Simulation summary

With r²SCAN, we obtain for an In atom (bonded to 6 O; 2.61 Å from the defect) at interstitial H (charge +1; as a hydroxyl; nearest metals Ga at 2.4 Å, Ga at 2.5 Å, In at 2.5 Å, In at 2.6 Å and Zn at 3.3 Å) in InGaZnO4 in the amorphous state (remark: not checked against measurements; a learned potential made the glass; without the cell's charged background, about 0.2 eV higher per unit of positive charge; with the core hole its sign may differ) an initial-state ΔBE(In 1s) vs. the In mean in the defect-free film of 0.07 eV and an In 1s binding energy shift in the initial-state approximation, relative to the same atom without the defect of 0.19 eV.